Computed values

According to r²SCAN, an In atom (bonded to 6 O; to 5 O without the defect; 3.50 Å from the defect) at an O vacancy holding two H (charge +2; as one H on metal and a hydroxyl; the missing O was bonded to 2 Ga and 1 Zn; nearest metals Ga at 1.8 Å, Zn at 1.9 Å, Ga at 2.4 Å, In at 2.8 Å and Zn at 3.6 Å) in a-InGaZnO$_{4}$ (cooling rate 270 K/ps) (remark: not checked against measurements; a learned potential made the glass; includes a lasting rearrangement of the glass; without the cell's charged background, about 0.2 eV higher per unit of positive charge; with the core hole its sign may differ) has an initial-state In 1s binding-energy shift (relative to its element's mean in the defect-free film) of -0.04 eV and an initial-state In 1s binding-energy shift (relative to the same atom without the defect) of -0.37 eV.
According to r2SCAN+rVV10 with PBEsol's Born charges and ε∞, rutile TiO2 ((100) film clamped to the lattice of MoO2, space group C2, the ideal rutile cell's axes, single domain at 0 K and fixed strain) (remark: this method missed its lab check; undoped rutile TiO2 comes out much too soft) has a mean static permittivity of 110, a static permittivity normal to the film of 76.2, a static permittivity along a of 76.2, a static permittivity along b of 116 and a static permittivity along c of 138.